- NiCuAl3 (R3m), neutral Cu-on-Ni antisite, 35-atom cell: HISS density of electronic states g(E) within roughly 0.4 eV on either side of the Fermi level 0.251 states/eV per atom
- In3 Te3 Y10 (P$\bar{6}$2m), neutral In-on-Te antisite, 32 atoms/cell: HSE06 density of electronic states g(E) within roughly 0.4 eV on either side of the Fermi level 0.539 states/eV per atom
- Ti5Ga2Sn (Fmmm), In substituting for Sn, 1 in 4: AM05 density of electronic states g(E) within roughly 0.4 eV on either side of the Fermi level 1.288 states/eV per atom
- Al11 Re4 (P$\bar{1}$), neutral interstitial C, 30 atoms/cell: TM density of electronic states g(E) within roughly 0.4 eV on either side of the Fermi level 0.286 states/eV per atom
- Mo1 Re1 S3 Te1 (Pm), P substitutional on S (site 1 of 3), x_P = 16.7%: LDA (VWN) density of electronic states g(E) within roughly 0.4 eV on either side of the Fermi level 0.459 states/eV per atom
- A15 Ta$_3$Au (Pm$\bar{3}$n), Cu substitutional on Au, 1 of 8 replaced: HSE06 density of electronic states g(E) within roughly 0.4 eV on either side of the Fermi level 0.825 states/eV per atom
- Ir6 Mo1 Ta5 (Cm), middle impurity pair: HSE12+SOC density of electronic states g(E) within roughly 0.4 eV on either side of the Fermi level 0.496 states/eV per atom
- Mo3 Nb2 Se10, nanosheet: HISS density of electronic states g(E) within roughly 0.4 eV on either side of the Fermi level 0.106 states/eV per atom
- Co1 Fe2 Sn1 (F$\bar{4}$3m), Pb substitutional on Sn, 1 of 8 replaced: BEEF-vdW density of electronic states g(E) within roughly 0.4 eV on either side of the Fermi level 0.769 states/eV per atom, near-E$_F$ spin polarization -35.43 %, total spin magnetic moment of the cell 44.77 Bohr magnetons, largest local magnetic moment (spin contribution) 2.735 Bohr magnetons
- L12 AuCu3 (Pm-3m), Mg substituting for Cu, 1 in 24: PBEsol (remark: doubtful) density of electronic states g(E) within roughly 0.4 eV on either side of the Fermi level 0.303 states/eV per atom
- Nb3 S4 (P$\bar{3}$m1), Zr substitutional on Nb (site 1 of 2), 1 of 12 replaced: GFN1-xTB (tight binding) density of electronic states g(E) within roughly 0.4 eV on either side of the Fermi level 1.105 states/eV per atom
- Ti3Mo2Cu (P4/mmm): BLYP density of electronic states g(E) within roughly 0.4 eV on either side of the Fermi level 1.134 states/eV per atom
- Mo3B2 (P4/mbm): TPSS density of electronic states g(E) within roughly 0.4 eV on either side of the Fermi level 0.522 states/eV per atom
- Cu2 Fe1 Ni1 Zr8 (P422): PBEsol density of electronic states g(E) within roughly 0.4 eV on either side of the Fermi level 1.214 states/eV per atom, enthalpy of mixing ΔH$_{mix}$ from the I422 end members Zr$_4$CuNi and Zr$_4$CuFe -0.499 meV/atom
- Cr4 Mo5 (I4/mmm), W substitutional on Mo (14-fold site), x_W = 6.67%: PBEsol density of electronic states g(E) within roughly 0.4 eV on either side of the Fermi level 0.792 states/eV per atom
- beta-LiSn, neutral Sn vacancy defect (site 1 of 2), 24 atoms/cell: HSEsol density of electronic states g(E) within roughly 0.4 eV on either side of the Fermi level 0.278 states/eV per atom
- B1 Hf4 N3 (Pm$\bar{3}$m): HSE06 density of electronic states g(E) within roughly 0.4 eV on either side of the Fermi level 0.231 states/eV per atom
- Sr2CaInN (P4/mmm), Zr substituting for Sr, 1 in 16: PBEsol density of electronic states g(E) within roughly 0.4 eV on either side of the Fermi level 0.754 states/eV per atom
- Ag1 Ca1 Cu1 Y1 (F$\bar{4}$3m): HSE06 density of electronic states g(E) within roughly 0.4 eV on either side of the Fermi level 0.606 states/eV per atom
- C2 O1 Ti3 (C2/m), neutral C vacancy defect (site 3 of 3), 36 atoms/cell: r2SCAN density of electronic states g(E) within roughly 0.4 eV on either side of the Fermi level 0.377 states/eV per atom
- Bi1 Te3 Y4 (I4/mmm), neutral Bi-on-Te antisite (site 1 of 2), 40 atoms/cell: r2SCAN (remark: doubtful: the average over energy may be far from the value at the Fermi level itself, and can even change the other way) density of electronic states g(E) within roughly 0.4 eV on either side of the Fermi level 0.487 states/eV per atom
- Hf3Zr4TiN8 (R-3m), Cl substituting for N (next to 3 Hf and 3 Zr), 1 in 16: PBEsol density of electronic states g(E) within roughly 0.4 eV on either side of the Fermi level 0.350 states/eV per atom
- Ba1 Sn2 Sr1 Zn2 (P$\bar{3}$m1): r2SCAN+SOC density of electronic states g(E) within roughly 0.4 eV on either side of the Fermi level 0.250 states/eV per atom
- Al1 Ca1 Ga1 Zn2 (I$\bar{4}$m2), Cd substitutional on Zn, 1 of 10 replaced: r2SCAN density of electronic states g(E) within roughly 0.4 eV on either side of the Fermi level 0.326 states/eV per atom
- Hf2 Mg1 Zr1 (P4mm), Zn substitutional on Mg, 1 of 9 replaced: HSE06 density of electronic states g(E) within roughly 0.4 eV on either side of the Fermi level 0.742 states/eV per atom
- Ba2 Cr2 O8 Sr1 (R3m): r2SCAN density of electronic states g(E) within roughly 0.4 eV on either side of the Fermi level 0.390 states/eV per atom, near-E$_F$ spin polarization 100 %, largest local magnetic moment (spin contribution) 0.908 Bohr magnetons
- Au1 La5 Sn2 (Pbam), Sb substitutional on Sn, x_Sb = 12.5%: PBEsol density of electronic states g(E) within roughly 0.4 eV on either side of the Fermi level 1.053 states/eV per atom
- C3 Nb1 Ta1 V1 (P3m1): WC density of electronic states g(E) within roughly 0.4 eV on either side of the Fermi level 0.429 states/eV per atom
- titanium phosphide (TiP) (I4$_1$md): SOGGA density of electronic states g(E) within roughly 0.4 eV on either side of the Fermi level 0.859 states/eV per atom, near-E$_F$ spin polarization -3.73 %, largest local magnetic moment (spin contribution) 0.251 Bohr magnetons
- Al1 Cu5 Pt6 (C2/m), Zn substitutional on Cu (site 3 of 3), 1 of 15 replaced: r2SCAN density of electronic states g(E) within roughly 0.4 eV on either side of the Fermi level 0.510 states/eV per atom
- Pd1 Pt1 Si1 (Pnma): r2SCAN+rVV10 density of electronic states g(E) within roughly 0.4 eV on either side of the Fermi level 0.178 states/eV per atom
- Fe5Al8 (I-43m), Au substituting for Al (12-fold site), 1 in 16: WC density of electronic states g(E) within roughly 0.4 eV on either side of the Fermi level 0.547 states/eV per atom, near-E$_F$ spin polarization -35.08 %, largest local magnetic moment (spin contribution) 1.857 Bohr magnetons